| Formula | Symmetry | Case | Functional | Remark | Result | experiment |
|---|---|---|---|---|---|---|
| BST 50/50 | P4/mmm, #123 | - | MACE-MPA-0+D3(BJ) (machine-learned potential) | - | volume per atom 12 Å^3/atom | - |
| Mo3 Nb1 Se8 | Pmm2, #25 | +1.5% axial strain in the [001] direction | r²SCAN+D3(BJ) | - | longest Nb bond length in the first coordination shell 2.590 Å; strain averaged over the two transverse directions -0.316 % | - |
| HfTi3N4 | Cmmm | - | r²SCAN | - | volume per atom 10 Å^3/atom | - |
| Se3 Sn2 Te3 Zr1 | P3m1, #156 | - | HSE | - | calculated energy gap 0.0 eV | - |
| BeZn2S2Se | Imm2 | - | PET-MAD-S 1.6 (machine-learned potential) | - | bulk modulus B0 75 GPa | - |
| Hf3 N8 Sn3 | R3̄m, #166 | ε_biax = +2% in the (112̄0) plane | GGA-PBEsol | - | strain perpendicular to the (112̄0) plane -1.242 % | - |
| La1 Pd2 Sn1 | P4/mmm, #123 | - | GGA-PBE | - | C33 98.30 GPa; C44 10.20 GPa; Voigt-Reuss-Hill Poisson ratio ν_VRH 0.403; polycrystalline longitudinal sound velocity 3.485 km s⁻¹; S-wave velocity of the polycrystalline material 1.402 km s⁻¹; Debye temperature from elastic constants 169.1 K | - |
| Ag3 As1 Se3 | R3c, #161 | - | PBEsol+D3(BJ) | - | calculated smallest direct gap 1.155 eV | - |
| K2Zn6O7 | P42/mnm | - | r²SCAN | doubtful: the cell's symmetry or starting geometry may have kept it from a lower structure | smallest first-neighbour distance of oxygen 1.867 Å; longest O bond length in the first coordination shell 2.035 Å | - |
| diruthenium phosphide | Pnma, #62 | +1% (001) biaxial strain, out-of-plane dimension fixed | GGA-PBEsol | - | N(E) within ~0.4 eV of EF 0.917 states/eV per atom; strain energy 4.643 meV atom⁻¹; average in-plane normal stress (+ tensile, − compressive) 5.643 GPa | - |
| Ba1 O6 Sr1 Zr2 | Imm2, #44 | ε_biax = -2% in the (010) plane | GGA-PBEsol | doubtful | harmonic mean of the directional hole effective masses 2.299 m_0 | - |
| rubidium hydroxide | Cmcm, #63 | shear strain of +1.5% between the [010] and [001] directions | LDA | - | conduction-band effective mass 0.39 m_0 | - |
| Cu2CdSnO4 | P-3m1 | +3.6% shear strain between [1-100] and [11-20] | GGA-PBEsol | - | spin polarization near the Fermi level -36.89 %; highest spin moment of any atom 0.178 μB; strain energy 2.036 meV atom⁻¹; shearing stress 1.226 GPa | - |
| SnGeSi2O8 | P3 | - | WC | doubtful: it includes the strain energy of another functional's geometry | heat of formation -2.1 eV atom⁻¹ | - |
| ordered Ta₁.₅Nb₀.₅C | Cm, #8 | - | r²SCAN | - | N(E) within ~0.4 eV of EF 0.271 states/eV per atom; energy difference ΔE with respect to the P2/m ordered configuration -0.063 meV atom⁻¹ | - |
| Cd1 Hg1 S1 Te1 | P3m1, #156 | ε_biax = -2% in the (0001) plane | HSE | - | calculated energy gap 0.0 eV | - |
| Ga1 Ge1 K1 O4 | P6₃, #173 | same cell size and shape as KGaSiO₄ | GGA-PBEsol | - | calculated smallest direct gap 3.468 eV | - |
| Co7 Cu1 | P4/mmm, #123 | - | r²SCAN | doubtful: it includes the strain energy of another functional's geometry | heat of formation 0.0 eV atom⁻¹ | - |
| Co1 Rh1 | P6̄m2, #187 | ε_biax = +2% in the (0001) plane | PET-OMat-S (machine-learned potential) | - | softest optical mode frequency at q = 0 (negative if unstable) 161.1 1/cm | - |
| cuprite-type disilver oxide | - | +1.5% uniaxial deformation along [110], cell otherwise fixed | PET-MAD-S 1.6 (machine-learned potential) | - | strain energy 0.933 meV atom⁻¹; uniaxial tensile stress (negative in compression) 1.136 GPa | - |
| CoSn | Pm-3m | - | GGA-PBEsol | - | heat of formation 0.1 eV atom⁻¹ | CoSn (P6/mmm): formation enthalpy = -7 kcal/mol (298 K) |
| lanthanum lutetium oxide | P3m1, #156 | ε_biax = +1.2% in the (0001) plane | GGA-PBE | - | strain perpendicular to the (0001) plane -1.312 % | - |
| Mg4Zn3O7 | Cm | -3% uniaxial strain along [001] | LDA | - | harmonic mean of the directional hole effective masses 1.320 m_0 | - |
| TiSiO4 | P63mc | on the lattice of SnSiO4 | AM05 | - | conduction-band effective mass 2.98 m_0 | - |
| AuBi3 | P4/mmm | - | GGA-PBEsol | - | volume per atom 30 Å^3/atom | - |
| ruthenium tetraboride | Pnnm, #58 | -2.4% axial strain in the [100] direction | GGA-PBE | - | a 4.643 Å; b lattice parameter 5.557 Å; c lattice constant 3.170 Å; D_calc 5.860 g/cm^3; average nearest-neighbor distance 1.798 Å; smallest first-neighbour distance of boron 1.722 Å | - |
| B1 Ir6 Sc1 V1 | F4̄3m, #216 | - | MACE-MPA-0 (machine-learned potential) | - | shear modulus (VRH average) 137.8 GPa; aggregate Young's modulus Y (VRH) 357.3 GPa; C11 479.6 GPa; C12 197.8 GPa; C44 135.8 GPa | - |
| Fe3 Ni2 Re3 | Amm2, #38 | - | GGA-PBEsol | - | D_calc 14.61 g/cm^3; average nearest-neighbor distance 2.507 Å; a 4.147 Å; b lattice parameter 5.212 Å; c lattice constant 8.871 Å; mean distance d_avg of the 12 nearest atoms from the Ni site 2.573 Å | - |
| Al1 C1 Hf1 W1 | P6̄m2, #187 | at a pressure of 4 GPa | GGA-PBE | - | N(E) within ~0.2 eV of EF 0.530 states/eV per atom | - |
| N3 Nb1 Ta1 Zr1 | C2/c, #15 | - | GGA-PBE | doubtful: the cells may differ in a second way, such as a distortion that only some of them made, so their differences needn't come from the stated change | average nearest-neighbor distance 2.195 Å | - |
| Ag1 O1 Sb1 Te1 | P3m1, #156 | - | GGA-PBEsol | - | D_calc 7.342 g/cm^3; average nearest-neighbor distance 2.432 Å; a 3.525 Å; c lattice constant 23.53 Å; average distance from the Te site to its first coordination shell 2.867 Å | - |
| titanium(IV) oxide | Pbcn, #60 | same cell size and shape as GeO₂ | GGA-PBEsol | - | softest optical mode frequency at q = 0 (negative if unstable) 164.6 1/cm; average ε∞ 7.466; directionally averaged long-wavelength refractive index 2.732 | unstrained TiO2 (orthorhombic): refractive index = 2.586 (293 K); unstrained TiO2 (rutile, P42/mnm): electronic permittivity = 7.37 (weighted mean over directions) |